{"formula": "AlN", "case": "Ti_Al-H_i associate, charge +1, spin 1/2, about Cs symmetry, nucleus: Al with 4 N at 1.88 to 1.90 Å, 3.21 Å from the atom with the most spin", "xc": "PBEsol on HSE06 geometries", "remark": "this charge is never the stable one", "²⁷Al CQ [MHz]": -1.46, "∫(ρ↑ − ρ↓) dV over the atom's Voronoi cell [electrons]": 0.013}
{"formula": "sapphire (Al2O3)", "case": "C_O-C_O associate, charge 0, spin 1, about C1 symmetry, nucleus: Al with 5 O at 1.86 to 2.06 Å, 3.28 Å from the atom with the most spin", "xc": "HSE06", "²⁷Al CQ [MHz]": -5.04, "EFG asymmetry parameter η": 0.68, "∫(ρ↑ − ρ↓) dV over the atom's Voronoi cell [electrons]": 0.058, "atomic s spin population ρs (PAW sphere) [electrons]": 0.007, "PAW-sphere p spin population of the atom [electrons]": 0.015, "Nd↑ − Nd↓ in the atom's PAW sphere [electrons]": 0.009}